DFT results

Formula & System & Method & Remark & Result \\
\hline
a-WO$_{3}$ surface (4.1 OH nm⁻²) representing the native oxide of tungsten & reaction OH* + AcOH → OAc* + H2O (AcOH = acetic acid), slab cell with a surface area of 1.46 nm² & optB88-vdW//r2SCAN+rVV10 & not checked against measurements; one patch of a glass that a learned potential made & reaction energy from the separated reactants to the separated products -0.26 eV \\
dissociation of adsorbed C$_{2}$H$_{2}$ into 2 adsorbed CH on W(110) & - & r2SCAN+rVV10//rev-vdW-DF2 & not checked against measurements & energy change of the surface reaction, each species adsorbed on its own -0.34 eV \\
reaction HCl* → Cl* + H* on Si-terminated CoSi2(111) precovered with 2.0 Co(Cp) per nm² & lateral cell area: 1.49 nm² & rev-vdW-DF2 & not checked against measurements & energy change of the surface reaction, each species adsorbed on its own -1.02 eV \\
clean Mo(110) & reaction [C4H9O3P]H* + MoO2Cl2 → [C4H9O3P]MoOCl2(OH)* at a full inhibitor layer of butylphosphonic acid (bound by BuPO3H2 → PC4H10O3* + ½ H2; 5.9 per nm²), slab cell with a surface area of 1.54 nm² & optB88-vdW//r2SCAN+rVV10 & not checked against measurements & reaction energy with the products still adsorbed, referenced to the separated reactants -0.57 eV \\
Ta(110) with 0.8 Cl per nm² on its terrace & etch step *TaCl4 + *Cl → TaCl5(g) (the Ta is an adatom, and takes Cl from the terrace), 1.23 nm² cell & r2SCAN+rVV10 & not checked against measurements; the initial surface has a lower form & reaction energy to the separated products 6.36 eV \\
*CH$_{2}$NH$_{2}$ → *CHNH$_{2}$ + *H on the Hf/N-terminated HfN(100) facet & - & RPBE//rev-vdW-DF2 & not checked against measurements; the program warned about an electronic state & energy change of the surface reaction, each species adsorbed on its own 1.12 eV \\
cyclo[CH$_{2}$CH$_{2}$CH$_{2}$CH$_{2}$CH$_{2}$CH$_{2}$CH$_{2}$CH]* + * → cyclo[CH$_{2}$CH$_{2}$CH$_{2}$CH$_{2}$CH$_{2}$CH$_{2}$CHCH]* + H* over Rh(211) & - & optB88-vdW//rev-vdW-DF2 & not checked against measurements & energy change of the surface reaction, each species adsorbed on its own -0.58 eV \\
the reaction SiN* → N* + Si* on Ir(111) & - & RPBE//rev-vdW-DF2 & not checked against measurements & energy change of the surface reaction, each species adsorbed on its own -0.61 eV \\
Ag(111) with 3.5×10¹⁴ cm⁻² F adsorbed on the terrace & etch step *AgF + *F → AgF2(g) (the Ag is an adatom, and takes F from the terrace), A = 1.15 nm² per surface cell & rev-vdW-DF2//r2SCAN+rVV10 & not checked against measurements & reaction energy excluding product desorption -0.16 eV; reaction energy to the most stable adsorbed product state found -0.26 eV \\
dissociation of adsorbed NC(O)O into adsorbed CO$_{2}$ and N on Cu(111) & - & RPBE//rev-vdW-DF2 & not checked against measurements & energy change of the surface reaction, each species adsorbed on its own -0.11 eV \\
the reaction Al(EtCp)I2* → AlI2* + (EtCp)* on Al/Co-terminated CoAl(110) & - & rev-vdW-DF2 & this method puts whole depositions too far uphill; a bond is so stretched that an adsorbate may be little more than its pieces & energy change of the surface reaction, each species adsorbed on its own 0.18 eV \\
bare a-InGaZnO$_{4}$ & etch step *In + *OH + HCl(g) → *In-Cl + H2O(g) (HCl turning OH into H2O, with its Cl going to In; once the site has reacted with 1 HCl), A = 1.16 nm² per surface cell & RPBE//r2SCAN+rVV10 & not checked against measurements; one patch of a glass that a learned potential made; other bonds change too; the reference surface relaxed to a lower form & reaction energy from the separated reactants to the separated products -0.25 eV; E(adsorbed products) − E(separated reactants) -1.09 eV; ΔE$_{des}$ of the gaseous product 0.84 eV \\
methylated amorphous SiO2 (a model of SiOCH), with 2.8 Si-CH3 and 1.4 OH per nm² & reaction aniline → NHPh* + H* (by N-H scission, opening one of the surface's Si-O bonds), 1.45 nm² cell & rev-vdW-DF2//r2SCAN+rVV10 & not checked against measurements; one patch of a glass that a learned potential made; the slab may have a lower form & reaction energy with the products still adsorbed, referenced to the separated reactants -0.33 eV \\
a-HfO$_{2}$ slab with 6.7 surface OH per nm² & reaction O-[C6H11]* + MoO2Cl2 → O-MoOCl2(O[C6H11])* at a full inhibitor layer of 3-hexyne (bound by hexyne + H* → C6H11*; 2.5 per nm²), slab cell with a surface area of 1.19 nm² & r2SCAN+rVV10 & not checked against measurements; one patch of a glass that a learned potential made & reaction energy with the products still adsorbed, referenced to the separated reactants -1.24 eV \\
CHNH(ads) → CNH(ads) + H(ads) on Si-terminated RhSi(011) (MnP type, axes b < a < c) & - & RPBE//rev-vdW-DF2 & not checked against measurements & energy change of the surface reaction, each species adsorbed on its own 0.61 eV \\
H transfer from adsorbed cyclo[CH$_{2}$CH$_{2}$CHCHCH] to the Ru(10-11) surface to form adsorbed cyclopentadiene & - & optB88-vdW//rev-vdW-DF2 & not checked against measurements & energy change of the surface reaction, each species adsorbed on its own -0.52 eV \\
amorphous Si$_{3}$N$_{4}$ with NH$_{2}$ and NH surface densities of 4.3 and 4.3 nm⁻² & etch step (*N)2SiF2 + HF(g) → (*N)SiF3 + *NH (HF breaking the Si-N back bond; once the site has reacted with 1 HF; the site also has a dative bond to *NH), at the Si that starts bonded to F at 1.64, F at 1.68, N at 1.86, N at 1.96 and N at 1.97 Å, whose 1.86 Å bond breaks, 1.16 nm² cell & RPBE//r2SCAN+rVV10 & not checked against measurements; its edge-sharing tetrahedra may be unusually reactive; one patch of a glass that a learned potential made; one site of one small amorphous model; the surface is metastable, as it has a lower form & E$_{rxn}$ (product minus isolated reactants) -0.15 eV \\
elementary step Ti(NH$_{2}$)Br* → TiBr* + NH$_{2}$* on TiN(100) with mixed N/Ti termination & - & RPBE//rev-vdW-DF2 & this method puts whole depositions too far uphill & energy change of the surface reaction, each species adsorbed on its own 1.73 eV \\
amorphous-phase SnO$_{2}$ & reaction Sn-O + HF → Sn-F + H-O of one molecule with one Sn-O bond, for one representative 2.25 Å Sn–O bond, attacked Sn coordinated by 6 O, leaving O by 3 Sn, at 106° and 118° to the breaking bond & r2SCAN on r2SCAN+rVV10 geometries & the same calculation in r2SCAN+rVV10 missed its lab check on reaction energies; a learned potential made the glass; other bonds change too; the search is unsure in glasses with a metal; the molecule splits at another bond first & energy change on reaction, starting from the free gas and the gas-free glass (negative when favoured) 0.65 eV \\
decomposition of adsorbed TiI to Ti and I adatoms over aluminum-terminated gamma-TiAl(110) & - & RPBE//rev-vdW-DF2 & this method puts whole depositions too far uphill & energy change of the surface reaction, each species adsorbed on its own 0.87 eV \\
reaction Ti(N(CH3)2)3(Cp)* → Ti(cyclo[CCHCHCHCH])(N(CH3)2)3* + H* on Al-terminated Al3Ti(110) & - & optB88-vdW//rev-vdW-DF2 & this method puts whole depositions too far uphill & energy change of the surface reaction, each species adsorbed on its own 0.03 eV \\
adsorbate-free Si(100)-p(2×2), buckled dimers & etch step (*Si)2(*SiF)SiF → (*Si)2SiF2 + *Si (F moving from its neighbour; once the site has reacted with 1 F2), A = 1.18 nm² per surface cell & RPBE//r2SCAN+rVV10 & not checked against measurements & reaction energy 1.54 eV \\
decomposition of adsorbed CH$_{3}$NH to adsorbed CH$_{3}$N and adsorbed H on the silicon-terminated (10-11) face of hexagonal MoSi$_{2}$ & - & optB88-vdW//rev-vdW-DF2 & not checked against measurements & energy change of the surface reaction, each species adsorbed on its own 0.03 eV \\
Re(0001) with 1.0×10¹⁴ cm⁻² F adsorbed on the terrace & etch step *ReF5 + *F → ReF6(g) (the Re is an adatom, and takes F from the terrace), A = 1.05 nm² per surface cell & rev-vdW-DF2//r2SCAN+rVV10 & not checked against measurements; the open-shell product is less sure & reaction energy to the separated products 3.04 eV; ΔE$_{des}$ of the gaseous product 2.07 eV \\
bare wz-ZnO(10-10) slab & etch step HBr(g) → Br (on 1 Zn) + H (on 1 O) (HBr splitting its H-Br bond, starting over Zn and O), 1.34 nm² slab model & HSE06-D3(BJ)//r2SCAN+rVV10 & not checked against measurements & E$_{rxn}$ (product minus isolated reactants) -2.40 eV; energy of the same dissociation (from the separated reactants to its lowest product found, which may be bonded otherwise than in the equation) -2.52 eV \\
C–O bond scission in cyclo[CH(O)CHCHCHCH]* to give C5H5* and O* on Co(0001) & - & optB88-vdW//rev-vdW-DF2 & not checked against measurements & energy change of the surface reaction, each species adsorbed on its own -1.17 eV \\
Al(CH$_{3}$)$_{3}$* dissociation to Al(CH$_{3}$)$_{2}$* and CH$_{3}$* on the Al-terminated θ-CuAl$_{2}$(001) surface at a precoverage of 6.8 CH$_{3}$ nm⁻² & lateral cell area: 1.46 nm² & optB88-vdW//rev-vdW-DF2 & this method puts whole depositions too far uphill; the surface itself rearranges; the layer rearranges into a higher form than its reference, and a lower one may exist & energy change of the surface reaction, each species adsorbed on its own 0.73 eV \\
the reaction Ti(N(CH3)2)* → Ti* + N(CH3)2* on Si-terminated TiSi(210) (axes b < c < a) & - & r2SCAN+rVV10//rev-vdW-DF2 & this method puts whole depositions too far uphill & energy change of the surface reaction, each species adsorbed on its own 0.90 eV \\
dissociation of adsorbed CH$_{2}$OH into adsorbed CHOH and H on Ni/Si-terminated NiSi(010) (b < a < c setting) & - & optB88-vdW//rev-vdW-DF2 & not checked against measurements & energy change of the surface reaction, each species adsorbed on its own 0.23 eV \\
BHN(C(CH$_{3}$)(NCH$_{3}$))(CH$_{3}$)* → Me-amd* + BH* on the Ni(111) surface & Me-amd: N,N'-dimethylacetamidinate & r2SCAN+rVV10//rev-vdW-DF2 & not checked against measurements & energy change of the surface reaction, each species adsorbed on its own 0.42 eV \\
*CH$_{3}$C(CH$_{3}$)NCCHN → *CH$_{3}$C(CH$_{2}$)NCCHN + *H on the Co/Si-terminated CoSi(100) facet & - & optB88-vdW//rev-vdW-DF2 & not checked against measurements & energy change of the surface reaction, each species adsorbed on its own 0.13 eV \\
reaction ring-C6* → chain-C6* on Al/Ir-terminated IrAl(110) & chain-C6: a chain of bare carbon atoms, ring-C6: a ring of bare carbon atoms & RPBE//rev-vdW-DF2 & not checked against measurements & energy change of the surface reaction, each species adsorbed on its own -1.10 eV \\